Computed values

| Compound | Symmetry | Case | Functional | Remark | Result |
|---|---|---|---|---|---|
| H12Si108 model of a-Si:H with 10% H | - | reaction Si-Si + H2 → Si-H + H-Si of one molecule with one Si-Si bond, at one 2.43 Å bond picked for a low product, with the attacked Si bonded to 4 Si, and the leaving Si to 4 Si at angles of 62°, 91° and 119° to the bond, with the molecule beside it, before it reacts | r2SCAN+rVV10 | a learned potential made the glass | Bader charge of the attacked Si -0.09 e; Bader charge of the leaving Si -0.06 e; Bader charge of the molecule's attacking H -0.07 e; Bader charge of the transferred H -0.01 e |
| Si(111) surface with each topmost Si atom capped by one OH | - | Mo atom (in ClMoO2; bonded to 2 O and Cl, and to O of the surface) of the adsorbed product of the step O-H* + MoO2Cl2 → O-MoO2Cl* + HCl, at a coverage of 0.87/nm² | r2SCAN on r2SCAN+rVV10 geometries | an idealized termination; the product may have lower forms; less sure, as electrons probably drifted into a level that the hole pulls down | Bader charge of Mo (with the core hole, counting its charge) 2.19 e; adsorbate's gain of Bader electrons with the core hole (which overstates the charge transfer) 0.82 |
| monoclinic hafnium oxide | P21/c | scandium substituting for hafnium, -1 charge state, excluding phonon scattering by free carriers, isotropic average | HSE06 (partly with r2SCAN force constants) + T-matrix and Boltzmann transport | the same calculation in r2SCAN missed its lab check on dopants that give free carriers; the defect's scattering is probably a little low; the host's anharmonic force constants fit less well than usual | threshold defect concentration (lowering the lattice thermal conductivity at 300 K by 10%) 1.7e+20 cm⁻³ |
| low-density amorphous structure of InGaZnO4 at 5.53 grams per cubic centimetre | - | In atom (bonded to 6 O; to 5 O without the defect; 2.50 Å from the defect) at interstitial H (charge -1; as a hydroxyl; nearest metals In at 2.5 Å, In at 2.7 Å, Zn at 2.7 Å, In at 2.7 Å and In at 2.9 Å) | DFT-r2SCAN | not checked against measurements; a learned potential made the glass; metals trap two of the electrons, and in HSE06 such forms are almost never as stable as charge +1; includes a lasting rearrangement of the glass; without the cell's charged background, about 0.2 eV higher per unit of positive charge; with the core hole its sign may differ | initial-state In 1s binding-energy shift (relative to its element's mean in the defect-free film) -0.37 eV; initial-state In 1s binding-energy shift (relative to the same atom without the defect) -0.33 eV |
| supported cluster of 3 platinum atoms on bare β-Mo2N(001) | - | putative global minimum, unreacted with the surface | DFT-PBEsol | the same calculation in r2SCAN+rVV10 missed its lab check; rests on an intact structure that is metastable against reacting with the surface; the program warned about an electronic state; the flat form isn't level | binding energy per atom against free atoms (positive if bound) 6.21 eV |
| nickel monosilicide | Pnma | MnP structure with b < a < c, under uniaxial tensile stress in the [011] direction | DFT-r2SCAN | the structure may change to another form before the highest stress; past the peak, where the crystal may have given way | distance between the Ni-Ni neighbours that the load stretches most (at 19.7% tensile strain) 3.722 Å |
| N2H4* dissociation to 2 NH2* on Rh(111) pre-covered with 4.0 Cl atoms/nm² | - | surface cell area 1.01 nm² | optB88-vdW//rev-vdW-DF2 | the same calculation in rev-vdW-DF2 missed its lab check on clean surfaces' barriers; any barrier to entering the layer is left out | energy of the transition state relative to the gas-phase reactant -1.21 eV |
| In-Ga-Zn oxide (amorphous, 1:1:4 metal atomic ratio) | - | 9 non-hydroxyl O atoms (those within 4 Å of the defect) at interstitial H (charge -1; as a hydroxyl; nearest metals Zn at 2.2 Å, Zn at 2.4 Å, Zn at 2.4 Å, Ga at 2.6 Å and In at 2.9 Å) | DFT-r2SCAN | not checked against measurements; a learned potential made the glass; it may ionize in a larger cell; metals trap two of the electrons, and in HSE06 such forms are almost never as stable as charge +1; without the cell's charged background, about 0.2 eV higher per unit of positive charge | mean initial-state O 1s binding-energy shift (relative to the same atoms without the defect) -0.20 eV |
| scandium monogermanide | Cmcm | r2SCAN cell and atomic positions, with b > a > c | LAK + Boltzmann transport with a constant relaxation time | the same calculation in r2SCAN missed its lab check on Hall coefficients for a constant mean free path; so anisotropic that a polycrystal's value can lie far from the mean | ordinary weak-field Hall coefficient at 295 K (negative if electron-like) (field along a) -0.559 ×10⁻¹⁰ m³/C; ordinary weak-field Hall coefficient at 295 K (negative if electron-like) (field along b) 4.51 ×10⁻¹⁰ m³/C; ordinary weak-field Hall coefficient at 295 K (negative if electron-like) (field along c) 10.3 ×10⁻¹⁰ m³/C; ordinary weak-field Hall coefficient at 295 K (negative if electron-like) (averaged over directions) 4.76 ×10⁻¹⁰ m³/C |
| polar o-ZrO2 co-doped with cation-site Al (12.5%) and anion-site F (6.25%) | - | σ = 0, Zr28Al4O60F4 SQS (one configuration), monodomain, direction 1 = longest axis, direction 3 = +P defined from the fluorite structure | DFT-PBEsol | not checked against measurements; the polar phase is strongly distorted; a more distorted form of the stress-free polar phase is lower; uncertain, as one strain is very soft | piezoelectric constant d33 -5.5 pm/V; piezoelectric constant d31 -11.2 pm/V; piezoelectric constant d32 -2.1 pm/V; piezoelectric constant d15 -14.5 pm/V; piezoelectric constant d24 8.3 pm/V |
| protolytic elimination of H2 from SiH(CH3)3 + HCl to form SiCl(CH3)3 in the gas phase | - | - | transition-state theory with Eckart tunneling on ωB97M-V//ωB97X-D3(BJ) | this method missed its lab check on rates | log10 of the reaction probability per collision (100 °C, high-pressure limit) -21.4; log10 of the reaction probability per collision (200 °C, high-pressure limit) -17.7; log10 of the reaction probability per collision (300 °C, high-pressure limit) -15.2; log10 of the reaction probability per collision (400 °C, high-pressure limit) -13.5 |
| a regular O atom near the interface of amorphous HfO2 on amorphous InGaZn4O7 | - | 2.0 Å into the amorphous InGaZn4O7 from interface 2, total charge +1, reaction: O-H → H on another O, sought towards the channel's middle | HISS | one path at one site in one model; not checked against measurements | reverse barrier 1.24 eV |
| rutile TiO2 | - | pseudomorphic (111) film on SnO2, Cc symmetry | r2SCAN+rVV10 | not checked against measurements | share of O in the valence band edge 0.96; share of Ti in the conduction band edge 0.95; share of O in the conduction band edge 0.05 |
| iridium | Fm-3m | freestanding (110) thin film (t = 0.27 nm), 2-layer slab | RPBE on rescaled r2SCAN geometries | this method missed its lab check on elements' work functions | work function 5.10 eV |
| CH3N* → CH3* + N* on the Si-terminated Mo3Si(110) surface | - | - | harmonic transition-state theory on RPBE//rev-vdW-DF2 | - | log10 of the forward rate constant in s⁻¹ (200 °C) -5.7; log10 of the forward rate constant in s⁻¹ (300 °C) -2.4; log10 of the forward rate constant in s⁻¹ (400 °C) -0.1; log10 of the backward rate constant in s⁻¹ (300 °C, per site at unit coverages) -2.8 |
| Ni2Si | Pnma | Si on Ni's site, the 4c Ni site whose nearest neighbor is Si at 2.29 Å | PBEsol + defect scattering theory | not checked against measurements | residual resistivity in the dilute limit (averaged over directions) 20.6 μΩ cm per at.% |